compound	case	functional	result
Si(110) surface with its remaining dangling bonds terminated by H	reaction SiHCl3(g) → SiHCl2* + Cl* (dissociative adsorption) at two bonded surface atoms (bare Si and bare Si), 1.25 nm² simulation cell	r2SCAN+rVV10	product-state bond length of the newly formed Si–Si bond 2.37 Å; Cl–Si distance for the bond formed in the reaction, in the product 2.09 Å
hydrogen-covered Si(001)-(2×1) surface, apart from the reaction site, with one carbon atom in the nearest equivalent top-layer site that has no bond to the reaction site	reaction SiHCl3(g) → SiHCl2* + Cl* (dissociative adsorption) at the two atoms of one dimer (bare Si and bare Si), 2.36 nm² simulation cell	r2SCAN+rVV10	product-state bond length of the newly formed Si–Si bond 2.34 Å; Cl–Si distance for the bond formed in the reaction, in the product 2.08 Å
hydrogen-covered Si(001)-(2×1) surface, apart from the reaction site, with one phosphorus atom in the nearest equivalent top-layer site that has no bond to the reaction site	reaction SiH2Cl2(g) → SiH2Cl* + Cl* (dissociative adsorption) at the two atoms of one dimer (bare Si and bare Si), hydrogen-free phosphorus atom, 2.36 nm² lateral cell	r2SCAN+rVV10	product-state bond length of the newly formed Si–Si bond 2.33 Å; Cl–Si distance for the bond formed in the reaction, in the product 2.08 Å
clean Si-terminated Ge(001)-(2×1)	reaction Si2H6(g) → SiH3* + SiH3* (dissociative adsorption; the two halves go to the two atoms of one dimer) at whichever two nearby dimer atoms give the lowest path (bare Si and bare Si), 2.56 nm² simulation cell	r2SCAN+rVV10	length of the shorter of the two new Si–Si bonds in the product 2.34 Å; maximum length of the two newly formed Si-Si bonds in the product state 2.34 Å
clean silicon (001) 2×1 surface with one antimony atom just beneath the site	reaction SiH2Cl2(g) → SiHCl2* + H* (dissociative adsorption) at the two atoms of one dimer (bare Si and bare Si), 2.36 nm² simulation cell	r2SCAN+rVV10	product-state bond length of the newly formed Si–Si bond 2.32 Å; H–Si distance for the bond formed in the reaction, in the product 1.49 Å